Computed values

DFT (PBE) predicts that a sheet of Ta2Mo2O11 (R-3m) (2 layers) has an electron affinity (EA) of 6.13 eV. DFT (PBE) gives a (110) surface slab of SiS₂ (silicon(IV) sulfide) (ca. 10 Å thick, outermost sulfur exchanged for tellurium) an electron affinity (EA) of 4.15 eV. DFT-LDA gives a (010) slab of Pb₂O₃ (dilead trioxide) (#14) (8.6-Å-thick slab) an electron affinity (EA) of 4.64 eV. DFT (PBEsol) predicts that the (100) surface of HfO2 (Pca21) (10.4 Å film) (remark: doubtful: the cells may differ in a second way, such as a distortion that only some of them made, so their differences needn't come from the stated change) has an electron affinity (EA) of 3.00 eV. Experimentally, HfO2 (phase not stated) has an electron affinity of 2.5 eV. DFT (PBEsol) gives a (010) slab of SrSnO₂ (#11) (4.4-Å-thick slab) an electron affinity (EA) of 2.35 eV. DFT (r2SCAN) gives a (100) surface slab of SnGeSiN₄ (~14 Å thick, indexed on the ordered crystal's axes, outermost Sn replaced by Pb) an electron affinity (EA) of 5.36 eV. DFT-LDA predicts that a (11-20) slab of TlVC₂ (#160) (7.0-Å-thick slab) has an electron affinity (EA) of 3.98 eV. hybrid DFT (HSE06) gives the (100) surface of K2PdAs2 (Cmcm) (6.6 Å film) an electron affinity (EA) of 1.16 eV. DFT (PBE) gives the (010) surface of HgZn3S4 (Cm) (9.8 Å film) an electron affinity (EA) of 4.18 eV. DFT (PBEsol) predicts that a (110) slab of Cs₂PdF₆ (#225) (9.5-Å-thick slab) has an electron affinity (EA) of 5.13 eV. DFT (PBEsol) predicts that a (11-20) slab of Ga₂AlN₃ (#156) (4.7-Å-thick slab) has an electron affinity (EA) of 4.12 eV. rVV10 gives a (101) slab of SrNi₂As₂ (#139) (3.9-Å-thick slab) an electron affinity (EA) of 4.60 eV.